DFT results

In6MgSr (space group P4/mmm) was studied in r²SCAN, where its mean Bader effective charge Q_B of Sr equals 1.38 e, its mean Bader effective charge Q_B of Mg equals 1.46 e and its mean Bader effective charge Q_B of In equals -0.47 e.

Within r²SCAN, VNaCs2H6 (space group P-3m1) is found to have a V/N of 20 Å3/atom.

UAc3Ce2N6 (space group C2/m) was studied in r²SCAN, where its V/N equals 18 Å3/atom.

Sn3Pd4La2Sb (space group P-4m2) was studied in r²SCAN, where its lanthanum 5d occupation number per atom equals 2.0, its lanthanum 5d band centre (filled states only, Fermi level at zero) equals -2.23 eV, its lanthanum 4f occupation number per atom equals 0.2, its lanthanum 4f band centre (filled states only, Fermi level at zero) equals -1.69 eV, its palladium 4d occupation number per atom equals 9.3 and its palladium 4d band centre (filled states only, Fermi level at zero) equals -3.40 eV.

Within HSE, BiPmNa2S4 (space group P2/m) (remark: 4f levels left out) is found to have a computed E_g of 2.6 eV.

RuBiBa2O6 (space group P6_3/mmc) was studied in HSE, where its computed E_g equals 0.9 eV.

Within r²SCAN, Co3TiZr2 (space group Imma) is found to have a density of electronic states at ε_F of 0.55 per eV per atom.

Within r2SCAN+U+rVV10, TiPaBr6 (space group C2/m) is found to have an effective mass of electrons in the [10−1] direction of 1.6 m₀ and an electron m* (∥ b) of 50 m₀.

CuPt12Mg3 (space group P4/mmm) was studied in r²SCAN, where its (ρλ)_max (worst transport axis) equals 9.37 ×10⁻¹⁶ Ω m².

Sn2BaF6 (space group C2/c) was studied in r2SCAN shifted to the HSE06 gap, where its refractive index in the long-wavelength limit equals 1.79, its electronic dielectric constant equals 3.21, its refractive index n (λ = 589 nm) equals 1.85, its zero-frequency electronic birefringence Δn(0) equals 0.137, its birefringence at 589 nm equals 0.177 and its reciprocal dispersive power equals 20.

WTl3Br2Cl6 (space group P-1) was studied in r2SCAN+U+rVV10, where its magnetization M equals 0.1 μB per atom.

Within r²SCAN, IrFe3Sc2 (space group P6_3/mmc) is found to have an unscreened free-carrier plasma energy ħω_p of 2.65 eV, a minimum principal-axis bare plasma energy ħω_p,min of 2.35 eV, an energy of the lowest plasmon mode of 8.87 eV, a LSPR quality factor −ε′/ε″ (λ = 633 nm) of 0.32, an α_s (opaque sample) of 40 % and a T_lum (film thickness 10 nm) of 26 %.

Within r2SCAN+U+rVV10, C14H18N2Ni2O14 (space group P-1) is found to have an elastic tensor component C44 of 26.3 GPa, an elastic tensor component C55 of 30.5 GPa, an elastic tensor component C66 of 28.2 GPa, an elastic tensor component C14 of -21.2 GPa, an elastic tensor component C15 of -18.7 GPa and an elastic tensor component C16 of 19.1 GPa.

Within HSE, C14H16BrNO4 (space group P2_1) is found to have a computed direct gap E_g^dir of 3.44 eV and a computed electronic band gap E_g with SOC included of 3.43 eV.

PtPdNb (space group Pmmm) was studied in r²SCAN, where its imaginary part of the interband dielectric function at 3 eV equals 24 and its imaginary part of the interband dielectric function at 5 eV equals 10.

FrBiO3 (space group R-3) was studied in r2SCAN shifted to the HSE06 gap, where its RI at 589 nm (polarization ⊥ c) equals 2.13 and its index of refraction for c-polarized light (589 nm) equals 2.05.